DFT results

crystal & symmetry & case & functional & result & experiment \\
\hline
tetragonal scheelite lutetium niobate & - & - & DFT (r2SCAN) & ρ$_{calc}$ 7.73 g/cc; formation energy with respect to competing phases -102 meV per atom; E$_{coh}$ 7.11 eV atom⁻¹ & - \\
orthorhombic GaZnAgCs$_3$Sb$_3$ & Pmn2$_1$, No. 31 & - & HSE06+D3 & ΔH$_f$ -0.41 eV atom⁻¹ & - \\
monoclinic lanthanum metaborate (LaB$_3$O$_6$) & C2/c, No. 15 & temperature: 300 & Boltzmann equation in r2SCAN & directionally averaged lattice thermal conductivity κ$_L$ at 300 K from the r2SCAN phonon BTE 5.68 W m-1 K-1; smallest principal value of the lattice thermal conductivity tensor at 300 K calculated with the r²SCAN functional 3.40 W m-1 K-1; κ$_L$,max/κ$_L$,min (r2SCAN, 300 K) 3; average frequency-normalised phonon broadening at 300 K at the r2SCAN level 1.7 %; off-diagonal fraction κ$_{OD}$/κ$_L$ at 300 K (BTE, r2SCAN) 7.53 % & - \\
trigonal NbZrAcO$_6$ & P$\bar{3}$1c, No. 163 & - & PBE0 & volume per atom 15.0 Å³ per atom & - \\
As2S3 & P21/c & - & HSE06+D3 & ΔH$_f$ -0.15 eV atom⁻¹ & formation enthalpy -91.6 kJ/mol, or -0.19 eV/atom (orpiment, 298.15 K) \\
YAcO3 & Pnma & - & DFT (r2SCAN) & incompressibility 140 GPa & - \\
NaTa3Ir3CuSnGeSb2 & R3m & - & hybrid DFT (HSE06) & calculated direct band gap 1.07 eV & - \\
NbW3 & R-3m & (10-10) surface & DFT (r2SCAN) & electron work function 4.09 eV & - \\